Computed values

When solid Pb(C12H28NP2Te2)2 (C12H28NP2Te2 has SMILES CC(C)P(=[Te])(N=P([Te-])(C(C)C)C(C)C)C(C)C) (molecular solid, space group: C2/c, formula units per primitive cell: 4) is calculated with rev-vdW-DF2, the D_calc is 2.139 g cm⁻³ and the lattice parameter along the unique axis is 9.719 Å.